rhombohedral NiAlTe (R3m); r2SCAN+rVV10 (remark: metallic, and in good metals electrons carry most of the heat); ratio of bulk to shear moduli (K/G) 1.72; v_l 3.79 km s⁻¹; shear-wave speed c_s 2.17 km s⁻¹; average elastic wave velocity v_m 2.41 km s⁻¹; Debye temperature 266 K; glass limit of κ_lat 0.62 W/(m·K)
tetragonal SrPt2GaGe (P4/nmm); r2SCAN meta-GGA (remark: metallic, and in good metals electrons carry most of the heat); ratio of bulk to shear moduli (K/G) 5.21; v_l 3.59 km s⁻¹; shear-wave speed c_s 1.40 km s⁻¹; average elastic wave velocity v_m 1.59 km s⁻¹; Debye temperature 175 K; glass limit of κ_lat 0.49 W/(m·K)
KFeCr2O8 (C2/m); r2SCAN+U; ratio of bulk to shear moduli (K/G) 1.60; v_l 4.41 km s⁻¹; shear-wave speed c_s 2.57 km s⁻¹; average elastic wave velocity v_m 2.85 km s⁻¹; Debye temperature 344 K; glass limit of κ_lat 0.87 W/(m·K)
monoclinic Co2Ni6Pt (C2/m); r2SCAN meta-GGA (remark: metallic, and in good metals electrons carry most of the heat); ratio of bulk to shear moduli (K/G) 2.25; v_l 5.68 km s⁻¹; shear-wave speed c_s 3.00 km s⁻¹; average elastic wave velocity v_m 3.35 km s⁻¹; Debye temperature 447 K; glass limit of κ_lat 1.3 W/(m·K)